Computed values

| crystal | system | theory | remark | stable charge q for E<sub>F</sub> at the VBM of monoclinic HfO<sub>2</sub> [e] | charge state of lowest formation energy, Fermi level at the CBM of monoclinic HfO<sub>2</sub> [e] |
|---|---|---|---|---|---|
| O vacancy near the interface of monoclinic HfO<sub>2</sub>(001) on amorphous SiO<sub>2</sub> | 3.5 Å into the monoclinic HfO2 from interface 2, at a site bonded to 3 Hf | DFT-HSE06 | one site in one model; shallow levels aren't counted; the defect moves or rebonds away from this site; a nearby site is lower; a lower state of another sort isn't counted | 2 | -2 |